{"formula": "SrNi2P4", "sg": "Fddd", "case": "r2SCAN structure, axes a < b < c", "xc": "LAK", "ballistic-limit conductance per cross-sectional area, current crossing the (001) plane [×10¹⁵ S/m²]": 0.241, "ballistic-limit conductance per cross-sectional area, current crossing the (100) plane [×10¹⁵ S/m²]": 0.275, "ballistic-limit conductance per cross-sectional area, current crossing the (010) plane [×10¹⁵ S/m²]": 0.360, "ballistic-limit conductance per cross-sectional area, current crossing the (110) plane [×10¹⁵ S/m²]": 0.298, "ballistic-limit conductance per cross-sectional area, current crossing the (101) plane [×10¹⁵ S/m²]": 0.275, "ballistic-limit conductance per cross-sectional area, current crossing the (011) plane [×10¹⁵ S/m²]": 0.341}
{"formula": "CrB-type ScSi", "sg": "Cmcm", "xc": "DFT (PBEsol)", "remark": "not checked against measurements", "ballistic-limit conductance per cross-sectional area, current crossing the (001) plane [×10¹⁵ S/m²]": 0.841, "ballistic-limit conductance per cross-sectional area, current crossing the (100) plane [×10¹⁵ S/m²]": 0.261, "ballistic-limit conductance per cross-sectional area, current crossing the (010) plane [×10¹⁵ S/m²]": 0.335, "ballistic-limit conductance per cross-sectional area, current crossing the (110) plane [×10¹⁵ S/m²]": 0.281, "ballistic-limit conductance per cross-sectional area, current crossing the (101) plane [×10¹⁵ S/m²]": 0.644, "ballistic-limit conductance per cross-sectional area, current crossing the (011) plane [×10¹⁵ S/m²]": 0.793}